Calculated properties

cyclo[C(CH<sub>2</sub>CH<sub>3</sub>)CH<sub>2</sub>CH<sub>2</sub>CH<sub>2</sub>CH<sub>2</sub>]* → cyclo[C(CH<sub>2</sub>CH<sub>3</sub>)CH<sub>2</sub>CH<sub>2</sub>CH<sub>2</sub>CH]* + H* on Mo(110) by harmonic transition-state theory on r²SCAN+rVV10//rev-vdW-DF2 (remark: the same calculation in rev-vdW-DF2 missed its lab check on barriers) -> base-10 logarithm of the forward reaction rate constant in s⁻¹ at 200 °C 12.2, base-10 logarithm of the forward reaction rate constant in s⁻¹ at 300 °C 12.4, base-10 logarithm of the forward reaction rate constant in s⁻¹ at 400 °C 12.5, log10 of the reverse rate constant in s⁻¹ at 300 °C, per site at unit coverages 3.6